Computed values

* La2Pd6Zn [P-3m1], (10-11) surface, 7.6 Å film: BEEF-vdW (remark: doubtful: it includes the strain energy of another functional's geometry) surface energy 1.19 J/m2
* Ti3Ge [Cmcm], (110) surface, 10.0 Å film: MACE-MPA-0 (machine-learned potential) surface energy 2.00 J/m2
* Sn4Co(100) slab [#125], film thickness 6.2 Å: r2SCAN surface energy 0.34 J/m2
* Ru2CsAs2(101) slab [#139], film thickness 3.9 Å: PBEsol surface energy 1.17 J/m2
* CdSr2O3(10-10) slab [#164], film thickness 12.3 Å: r2SCAN surface energy 1.37 J/m2
* Ni8Sb(110) slab [#139], film thickness 10.6 Å: PBEsol surface energy 2.75 J/m2
* Al4CuCo2(110) slab [#139], film thickness 9.8 Å: PBEsol surface energy 1.77 J/m2
* MnP-type PdGe [Pnma], (110) surface, 4.5 Å film: SOGGA (remark: doubtful: it includes the strain energy of another functional's geometry) surface energy 1.43 J/m2
* InSc2N3(100) slab [#129], film thickness 9.6 Å: vdW-DF2 (remark: doubtful: it includes the strain energy of another functional's geometry) surface energy 2.04 J/m2
* Zn3Ag2Au6(100) slab [#12], film thickness 9.2 Å: PET-OMat-S (machine-learned potential) surface energy 0.86 J/m2
* Sc2SiS [R-3m], (11-20) surface, 3.7 Å film: PET-OMat-S (machine-learned potential) surface energy 1.06 J/m2
* BiCa2F(001) slab [#129], film thickness 8.8 Å: r2SCAN surface energy 0.48 J/m2